## As-substituted ZnSe (F-43m, 1.56% As occupancy on the Se site, 3.4×10²⁰ cm⁻³), non-SOC calculation, ordered array of neutral impurities, host at its undoped r2SCAN lattice constants
LAK on r2SCAN geometries results
remark: not checked against measurements; its carriers are neither clearly free nor bound
ΔE_C on doping (host-core aligned): 0.035 eV
Bloch character retained by the conduction band edge: 99 %
atom-projected weight of As at the conduction band edge E_C: 0.6 %
conduction band edge spin splitting (minority minus majority): 0.003 eV

## diamond-cubic Ge in Fd-3m, cubic, F_i–Sn_Ge complex, at the measured lattice, charge +1, C1 but nearly Cs symmetry, local vibrational mode: the 2nd highest of 2
PBEsol results
harmonic mode frequency ω (64-site supercell, Brillouin zone sampled at one point): 302 cm^-1

## baddeleyite-type HfO2, Zr_Hf–Si_Hf complex, charge +1, spin 1/2, about C1 symmetry, nucleus: Hf with 7 O at 2.05 to 2.23 Å, 2.18 Å from the atom with the most spin
PBEsol on HSE06 geometries results
spin-up minus spin-down electron count in the atom's Voronoi cell: -0.004 electrons

## oxidative attack of Cl2 on the Si–Si bond of Si(SiH3)(OH)2–SiH3 (a cluster representing silicon) in water, 3 extra explicit waters, c(etchant) = 1 mol/L, oxidation in one step
DLPNO-CCSD(T)/CBS//B3LYP-D4 plus ωB97M-V/SMD solvation results
remark: this method missed its lab check; the change with temperature is unreliable
log10 of the Eyring rate constant per bond (s⁻¹) at 80 °C and 1 M etchant: 0.9

## Sc substituting for one Al atom at a depth of 4.3 Å in Al/Rh-terminated RhAl(110)
r2SCAN+rVV10 on rescaled rev-vdW-DF2 geometries results
remark: the same calculation in rev-vdW-DF2 missed its lab check on pure metals
substitutional formation energy E_form (Sc supplied by solid scandium, Al removed to solid aluminum): 0.24 eV

## amorphous In-Ga-O with In:Ga = 1:1, O atom (bonded to 1 In and 2 Ga; 2.70 Å from the defect) at an O vacancy holding one H (charge -1; as H on metal; the missing O was bonded to 1 In and 2 Ga; nearest metals Ga at 2.0 Å, Ga at 2.2 Å, In at 2.3 Å, In at 2.8 Å and In at 3.5 Å)
r2SCAN results
remark: not checked against measurements; a learned potential made the glass; metals trap two of the electrons, and in HSE06 such forms are almost never as stable as charge +1; includes a lasting rearrangement of the glass; without the cell's charged background, about 0.2 eV higher per unit of positive charge; with the core hole its sign may differ
initial-state oxygen 1s core-electron binding energy minus its mean value in the film without defects: -0.47 eV
initial-state oxygen 1s core-electron binding energy minus that of the same atom without the defect: 0.01 eV

## (10-10)-oriented AlN whose outermost Al atoms each carry one NH2 and whose outermost N atoms each carry one H, surface N atom (bonded to 2 H and Al, and to Mg of the adsorbate; donating an H bond to N; level with the adsorbate-free surface's top heavy atom) beside the adsorbed product of the step N-H* + MgCp2 → N-Mg(C5H5)* + CpH, surface coverage 1.08 nm⁻²
r2SCAN+rVV10 results
remark: the product may have lower forms
shortest N–H bond length: 1.01 Å
maximum bond distance r_max(N–H): 1.03 Å
bond distance R(N–Al): 1.86 Å
N(surface)-Mg(adsorbate) bond distance: 2.05 Å
H···N distance of the donated hydrogen bond: 2.06 Å

## β-Si3N4(0001) with 6.0 OH/nm² and 6.0 NH/nm², band of the antisymmetric Si-N stretch of NH bonded to two Si (mixed with the Si-O stretch of OH bonded to Si; one mode per cell) at the reacting site before the step O-H* + HfCl4 → O-HfCl3* + HCl, 1.5 nm² supercell
rev-vdW-DF2 results
remark: such values missed their lab check in r2SCAN+rVV10
vibrational frequency in the harmonic approximation: 917 cm^-1